Calculated properties

three-step thermal ALD of W on W(110): W((CH<sub>3</sub>)<sub>3</sub>CN)2(N(CH<sub>3</sub>)<sub>2</sub>)2, O<sub>2</sub>, H<sub>2</sub>, in that order, doses: 10 Pa for 2 s then 100 Pa for 10 s then 100 Pa for 10 s, with 5 s purges | a mean-field microkinetic model on RPBE//rev-vdW-DF2 (worse than guessing on published processes) (remark: this model missed its lab check; the model has no sink for the precursor's carbon, so any that stays limits growth; saturation is unsure, as dense layers rebuild the surface; no growth of W, with solid WO3 favoured; that may be false, as this functional puts deposition too far uphill) | net W growth per cycle at 100 °C 0.00 atoms/nm²